DFT results

crystal & space group & method & remark & result \\
\hline
GeS2 & P42/nmc & TPSS & doubtful & absorption index k at 589 nm 0.074; absorption index k at 193 nm 1.860 \\
ullmannite-type IrSbSe & P213 & DFT (PBEsol) & doubtful: two programs disagree under PBEsol & absorption index k at 589 nm 1.596 \\